Formula; Space group; System; Theory; Volume [Å³/atom]
trigonal Fe5Si; P-3m1; -; r2SCAN; 11.5
trigonal NTi6Y2; P-3m1; pressure: 3 GPa; r2SCAN; 18.3